With DFT-LDA, we obtain for trigonal CrMoN2 (space group No. 156) a formation energy of -0.9 eV per atom.
With rev-vdW-DF2, we obtain for an isolated sheet of 1T-TaS2 (1L nanosheet) (remark: doubtful: it includes the strain energy of another functional's geometry) a formation energy of -1.1 eV per atom.
With DFT (PBEsol), we obtain for AgAlW2O8 (space group P2/c) a formation energy of -2.1 eV per atom.
With LAK, we obtain for orthorhombic ScInN2 (space group No. 59) (remark: doubtful: it includes the strain energy of another functional's geometry) a formation energy of -1.0 eV per atom.
Calculations on trigonal Al3PAs2 (space group No. 156) with PET-OMat-S (machine-learned potential) yield a formation energy of -0.5 eV per atom.
With DFT-LDA, we obtain for orthorhombic Pd3PtS4 (space group No. 69) (remark: doubtful: it includes the strain energy of another functional's geometry) a formation energy of -0.5 eV per atom.
With r2SCAN+rVV10, we obtain for monoclinic TiSnSe4 (space group No. 12) (remark: doubtful: it includes the strain energy of another functional's geometry) a formation energy of -0.8 eV per atom.
Calculations on orthorhombic Y3Ag2AuMg3 (space group No. 38) with AM05 (remark: doubtful: it includes the strain energy of another functional's geometry) yield a formation energy of -0.2 eV per atom.
With SevenNet-0 (machine-learned potential), we obtain for monoclinic W5Ge2Si8 (space group No. 12) a formation energy of -0.3 eV per atom.
With DFT-LDA, we obtain for cubic W6CoIr (space group No. 200) (remark: doubtful: it includes the strain energy of another functional's geometry) a formation energy of 0.1 eV per atom.
With DFT (PBE), we obtain for MgZnO2 (space group Cmmm) (remark: doubtful: it includes the strain energy of another functional's geometry) a formation energy of -1.9 eV per atom.
Calculations on HfZrTi6N8 (space group Amm2) with DFT (PBEsol) (remark: doubtful: it includes the strain energy of another functional's geometry) yield a formation energy of -1.9 eV per atom.